Computed values

1. Rb3KAg2Sb2 [Pm]: r2SCAN+rVV10 bulk modulus K 19 GPa
2. Sr3ZnAl3Ge2 [P-62m]: r2SCAN bulk modulus K 51 GPa
3. C8H13NO2 [P21]: r2SCAN+rVV10 bulk modulus K 11 GPa
4. natrochalcite-type NaCo2Mo2O10H3: r2SCAN+U bulk modulus K 64 GPa
5. PtGe2 [No. 64]: r2SCAN bulk modulus K 135 GPa
6. La2TiAu3Al4 [No. 115]: r2SCAN bulk modulus K 94 GPa
7. Cu8Ga [I4/mmm]: r2SCAN bulk modulus K 157 GPa
8. ZrTi3C2S2 [No. 156]: r2SCAN bulk modulus K 182 GPa
9. Cu3Ti3S8 [No. 166]: r2SCAN bulk modulus K 95 GPa
10. C6H7N3 [P21/c]: r2SCAN+rVV10 bulk modulus K 13 GPa
11. Na2MnGeO4 [Pc]: r2SCAN+U bulk modulus K 73 GPa
12. CaP15 [P-1]: r2SCAN+rVV10 bulk modulus K 33 GPa